Simulation summary

Task: estimate the HSE06 hybrid DFT result for a randomly substituted solid solution of CdxZn1−xSe (x = 0.114) (space group P63mc, no. 186).
Answer: calculated band gap in the presence of spin-orbit coupling 2.25 eV and calculated band-gap bowing 0.44 eV

Task: estimate the HSE06 hybrid DFT result for a randomly substituted solid solution of Sr4Hf0.286Ti2.714O10 (space group I4/mmm, no. 139).
Answer: calculated band gap in the presence of spin-orbit coupling 3.41 eV, calculated direct band gap 3.76 eV and calculated band-gap bowing 1.53 eV

Q: What does HSE06 hybrid DFT give for a randomly substituted solid solution of AgInxGa1−xSe2 (x = 0.25) (space group I-42d, no. 122)?
A: The calculated band gap in the presence of spin-orbit coupling is 1.25 eV and the calculated band-gap bowing is 0.12 eV.

Q: What does HSE06 hybrid DFT give for a randomly substituted solid solution of ScNbxTa1−xO4 (x = 0.9) (space group P2/c, no. 13)?
A: The calculated band gap in the presence of spin-orbit coupling is 5.16 eV, the calculated direct band gap is 5.19 eV and the calculated band-gap bowing is 0.48 eV.

Task: estimate the HSE06 hybrid DFT result for a random alloy of AgInTe1.8S0.2 (space group I-42d).
Answer: calculated band gap in the presence of spin-orbit coupling 0.82 eV, calculated band-gap bowing 0.71 eV and bowing parameter with spin-orbit coupling 0.64 eV

Q: What does HSE06 hybrid DFT give for a random alloy of BeS0.369Se0.631 (space group F-43m)?
A: The calculated band gap in the presence of spin-orbit coupling is 3.49 eV and the calculated band-gap bowing is 0.48 eV.

Task: estimate the HSE06 hybrid DFT result for a random alloy of Hf0.25Zr0.75O2 (space group Pbca).
Answer: calculated band gap in the presence of spin-orbit coupling 5.47 eV, calculated direct band gap 5.63 eV and calculated band-gap bowing 0.31 eV

Q: What does HSE06 hybrid DFT give for a random alloy of MgTe0.938O0.062 (space group P63mc)?
A: The calculated band gap in the presence of spin-orbit coupling is 2.20 eV.